First-principles data

1. gaseous Rh(NH2)(chd), name: amido(1,3-cyclohexadiene)rhodium: binary-encounter-Bethe (BEB) theory on Hartree-Fock orbitals with an ωB97M-V threshold (remark: not checked against measurements; Hartree-Fock's electronic state may differ from DFT's) peak electron-impact total ionization cross section (TICS) 22.2 Å², E(σ_max) for electron-impact ionization 76 eV